Calculated properties

initially bare MgO(100), then modified (O replaced by 2 Cl: 2.8 per nm²), recoil ejection of Mg from the surface, kick along the outward normal to the Mg atom, which has 1 Mg-O and 3 Mg-Cl bonds to the surface and lies 0.40 Å below the highest atom, 1.41 nm² cell at 0 K | PBEsol on r²SCAN geometries (remark: not checked against measurements) | frozen-atom removal energy (to take neutral Mg far away with every atom frozen): 9.30 eV
Si-doped monoclinic Hf₀.₂₅Zr₀.₇₅O₂ (P21/c) with 3.12% of cation sites substituted, stress-free, one quasi-random Zr24Hf7SiO64 cell | hybrid DFT (HSE06) (remark: not checked against measurements) | computed band gap (counting any defect levels): 5.37 eV
Al₃Ti [#139], S interstitial migration, in the slowest direction, along [001] | PBEsol + harmonic transition-state theory on rescaled r²SCAN geometries and vibrations (remark: not checked against measurements; one saddle of the network is mostly a move of host atoms, with an assumed prefactor; most of the impurity would be trapped at vacancies, so a measured diffusivity would be lower) | log10 of the diffusivity in m²/s (100 °C): -20.6 | log10 of the diffusivity in m²/s (400 °C): -13.4 | log10 of the diffusivity in m²/s (800 °C): -10.2 | activation energy of diffusion (Arrhenius slope at 400 °C): 1.19 eV | log10 of the diffusion prefactor D0 in m²/s (400 °C): -4.5
amorphous HfO₂ surface model (OH coverage = 6.7 nm⁻²), band of the O-H stretch of OH bonded to Hf and Mo (one mode per cell) at the reacting site after the step O-H* + MoO2Cl2 → O-MoO2Cl* + HCl, 1.2 nm² cell | DFT-PBEsol (remark: one small patch, and a learned potential made the glass; the product may have lower forms) | mean length of the stretching bonds: 0.979 Å
an N dangling bond (backed by two Ga and one Al) with added H near the interface of Si3N4 on the polar faces of Al0.25Ga0.75N, 1.1 Å into the Al0.25Ga0.75N from interface 2, the N face, (000-1), of Al0.25Ga0.75N against Si3N4 | HISS (remark: one site in one model; a lower structure may be missing; not checked against measurements) | binding energy (positive if bound) relative to a free H atom (charge 0 before and after): 4.91 eV | binding energy (positive if bound) relative to a free H atom (Fermi level at the VBM of Al0.25Ga0.75N): 4.91 eV | binding energy (positive if bound) relative to a free H atom (Fermi level at mid-gap of Al0.25Ga0.75N): 4.59 eV | binding energy (positive if bound) relative to a free H atom (Fermi level at the CBM of Al0.25Ga0.75N): 2.29 eV
6-layer stack of BN in Ab Bc Ca Ab Bc Ab stacking, sites lettered from the bottom, anions in capitals | r²SCAN+rVV10 (remark: not checked against measurements) | share of the conduction band minimum on layer 5 from the bottom: 41 % | share of the conduction band minimum on layer 6 from the bottom: 6 %
a-SiO₂ surface with an areal OH density of 4.1 × 10¹⁴ cm⁻², reaction O-H* + O-SnMe3* → (O)2SnMe2* + CH4 (later ligand exchange; following O-H* + SnMe4 → O-SnMe3* + CH4; the grafted Sn is bonded to one O of the surface), 1.45 nm² cell | r²SCAN+rVV10 (remark: one patch of a glass that a learned potential made) | zero-point correction to the activation barrier: -0.11 eV
Si, nearest-neighbor S(Si)–Fᵢ pair, charge 0, C1 but nearly Cs symmetry, local vibrational mode: the only one, mainly a stretch of Si-F | DFT (r2SCAN) (remark: a nearby empty level may soften the modes too much) | harmonic wavenumber: 824 cm-1 | harmonic wavenumber (64-site cell, one k-point): 801 cm-1 | harmonic wavenumber (³⁰Si in place of ²⁸Si at a Si 1.62 Å from the defect's F): 814 cm-1
bare Rh(111), C atom (bonded to O and 3 C) of intact adsorbed tBuOH, coverage 1.01 per nm² | r²SCAN ΔSCF on r²SCAN+rVV10 geometries (remark: not checked against measurements) | core-level C 1s binding-energy shift (relative to C bonded to O and 3 C in gaseous tBuOH, after adding the adsorbate-free surface's work function): -0.36 eV | initial-state part of the C 1s shift (relative to C bonded to O and 3 C in gaseous tBuOH, after adding the adsorbate-free surface's work function): 1.68 eV | final-state (screening) part of the C 1s shift (relative to C bonded to O and 3 C in gaseous tBuOH, after adding the adsorbate-free surface's work function): -2.04 eV
HfO₂ (polar orthorhombic, Pca2_1) with Sr on 3.12% of cation sites and O-site vacancies of which 1.56% of O sites are compensating and 1.56% uncompensated, stress-free, one quasi-random Hf31SrO62 cell, uniform polarization reversal through the tetragonal structure | DFT (r2SCAN) (remark: the same calculation in r2SCAN+rVV10 missed its lab check; the tetragonal structure is distorted; real films switch at far lower fields) | intrinsic coercive field from the path's steepest slope (forward): 16.3 MV/cm | intrinsic coercive field from the path's steepest slope (backward): 11.9 MV/cm
Ta [#229], V solute substituting for Ta at the screw dislocation with Burgers vector 1/2⟨111⟩, Burgers vector 1/2⟨111⟩, line along ⟨111⟩, one defect per 8.5 Å of line | r²SCAN on PBEsol geometries (remark: this method missed its lab check) | binding energy to the dislocation (positive if they attract): 0.06 eV
diamond-cubic Ge [Fd-3m], C on Ge's site next to a vacancy of Ge, at the measured lattice, charge -1, spin 1/2, about Cs symmetry, nucleus: Ge with 4 Ge at 2.44 to 2.48 Å, 3.55 Å from the atom with the most spin | hybrid DFT (HSE06) (remark: sensitive to the k-mesh; the isotropic part lacks core polarization) | principal ⁷³Ge hyperfine value (smallest in size): -11.0 MHz | principal ⁷³Ge hyperfine value (middle in size): -11.2 MHz | principal ⁷³Ge hyperfine value (largest in size): -19.3 MHz
single platinum adatom on Pt(111) under a 3% biaxial tensile strain | DFT-PBEsol (remark: the same calculation in r2SCAN+rVV10 missed its lab check on metal adatoms) | adsorption energy from the free atom (negative if bound): -5.397 eV
R3m γ-InSe with 6.25% Zn_In (Zn concentration 1.1×10²¹ cm⁻³), bulk layered crystal, periodic array of neutral dopants, site beside 3 Se and 1 In (in its layer's lower half, along z), at the undoped r2SCAN+rVV10 lattice, site symmetry 3m, no spin-orbit coupling | r²SCAN on r²SCAN+rVV10 geometries (remark: not checked against measurements; another form is close in energy, and other methods may prefer it) | dopant scattering potential for holes (rms matrix element times cell volume, between states 0.37 Å⁻¹ apart and 0.61 eV from the band edge): 210 eV Å³
C interstitial near the SiO₂/4H-SiC(11̄00) interface, 1.0 Å into the amorphous SiO2 from interface 2, bonded to 1 C + 3 Si at charge +2, bonded to 1 C + 2 Si at charge -2 | TASK (remark: one site in one model; includes a wider rearrangement of the stack; the defect moves or rebonds away from this site; not converged with the cell's size; its depth differs with its charge; the same calculation in HSE06 missed its lab check) | transition level above valence band of 4H-SiC (+2/0): 0.02 eV
non-crystalline In–Ga–Zn oxide with [In]:[Ga]:[Zn] = 2:1:1, O atom (bonded to 3 In and 1 Zn; 3.10 Å from the defect) at an O vacancy with one H 2.2 Å away (charge -1; as H on metal; the missing O was bonded to 1 In and 2 Ga; the metals nearest to the vacant site are Ga at 1.0 Å, Ga at 1.8 Å, In at 2.7 Å, In at 3.0 Å and Zn at 3.4 Å) | LAK on r²SCAN geometries (remark: such values missed their lab check; a learned potential made the glass; metals trap two of the electrons, and in HSE06 such forms are almost never as stable as charge +1) | quadrupole coupling C_Q of ¹⁷O: 1.35 MHz
zircon-type HfO₄Si, nearest-neighbor Al(Si)–Si(Hf) pair, charge -2, C1 symmetry, local vibrational mode: the 2nd highest of 2, mainly a stretch of O-Al, in a phonon gap | DFT (r2SCAN) (remark: its lab check passed, but had no case like this) | isotope shift of the harmonic wavenumber (¹⁸O in place of ¹⁶O at an O 1.73 Å from the defect's Al): -27.2 cm-1
diamond(111), with one H on each top C atom, band of the rock of CH3 bonded to N (the highest in wavenumber of 4 such; 3 modes per cell) at the reacting site after the step C-H* + Hf(NMe2)4 → C-Hf(NMe2)3* + HNMe2, 0.9 nm² cell | r²SCAN+rVV10 (remark: the product may have lower forms) | harmonic wavenumber (intensity-weighted mean): 1272 cm-1
amorphous InZnO_x (In/Zn = 1/2), O atom (bonded to 2 In and 2 Zn at 1.92 to 2.26 Å), defect-free, quenched sample 6 | r²SCAN with semicore states (remark: such values missed their lab check; a learned potential made the glass) | quadrupole coupling C_Q of ¹⁷O: 2.29 MHz
amorphous In-Ga-Zn oxide (In:Ga:Zn = 2:1:2), O atom (neighbours Zn at 1.98 Å (which has 4 O), In at 2.11 Å (6 O), In at 2.14 Å (3 O); 3.4 Å from the defect) at an O vacancy holding one H (charge 0; as H on metal; the missing O was bonded to 2 In and 1 Ga; nearest metals Ga at 1.6 Å, In at 1.7 Å, Ga at 3.3 Å, In at 3.4 Å and Zn at 3.5 Å) | DFT (r2SCAN) (remark: a learned potential made the glass; it may ionize in a larger cell; this form is never the stable one in HSE06) | net s spin on the atom (in its PAW sphere): 0.004 electrons | net p spin on the atom (in its PAW sphere): 0.063 electrons
P replacing one Si atom near the interface of the HfO₂/Si(001) stack after H addition, 0.4 Å into the Si from interface 1, the upper (001) face of Si against HfO2 | HISS (remark: one site in one model; the passivant doesn't stay bonded at the defect; includes a wider rearrangement of the stack; the same calculation in HSE06 missed its lab check) | transition level above valence band of Si (+2/0): 0.61 eV
gaseous TiCpCl, name: chloro(cyclopentadienyl)titanium | binary-encounter-Bethe (BEB) theory on G0W0 levels//ωB97X-D3(BJ) (remark: not checked against measurements) | peak total electron-impact ionization cross section: 19.4 Å² | electron energy at the peak of the ionization cross section: 71 eV
bond scission SiH₂I₂* → SiHI₂* + H* on Ru/Si-terminated CsCl-structure RuSi(110) bearing 3.1 coadsorbed PF₃ per nm², 0.97 nm² cell | optB88-vdW//rev-vdW-DF2 (remark: the same calculation in rev-vdW-DF2 missed its lab check on clean surfaces' barriers) | reverse activation barrier from the separately adsorbed products: 1.01 eV | energy of the transition state relative to the gas-phase reactant: -0.75 eV
gas-phase dissociation SiI(NMe2)2 → Si(NMe2)2 + I | CCSD(T)//ωB97X-D3(BJ) (remark: not checked against measurements) | bond dissociation energy at 0 K: 1.39 eV